Calculated properties

| crystal | system | method | remark | result |
|---|---|---|---|---|
| ZrCl4 adsorbed on GaN(10-10) with one NH2 on each top Ga and one H on each top N | coverage 1.01 per nm², intact | ωB97M-V//r2SCAN+rVV10 | not checked against measurements | adsorption energy E_ads (negative = exothermic) -2.54 eV |
| Mo(N(CH3)2)4 adsorbed on B-precovered Mo(321) (16.2 B/nm²) | 1.67 nm² cell | optB88-vdW//rev-vdW-DF2 | the same calculation in rev-vdW-DF2 missed its lab check on clean surfaces; includes a transfer of charge that depends on the cell, and is probably overstated | E_ads (negative if bound) -1.70 eV |